DFT results

compound  space group  case  theory  remark  net p-electron spin within the atom's projector augmented-wave sphere [electrons]
alpha-quartz silicon(IV) oxide  P3$_2$21  Ir substitutional on Si, charge 0, spin 3/2, about C1 symmetry, nucleus: O with 1 Si at 1.61 Å and 1 Ir at 1.84 Å, 1.84 Å from the atom with the most spin  HSE  -  0.201
HfZrO$_4$ (hafnium zirconate)  Pc  H-H pair ($\mathrm{H_{i}}$–$\mathrm{H_{i}}$), polar orthorhombic phase, Hf and Zr in alternate (001) planes, charge -1, spin 1/2, about C1 symmetry, nucleus: O with 1 H at 2.13 Å, 2 Hf at 2.13 to 2.20 Å and 2 Zr at 2.13 to 2.33 Å, 4.6 Å from the atom with the most spin  HSE  this charge is never the stable one  0.024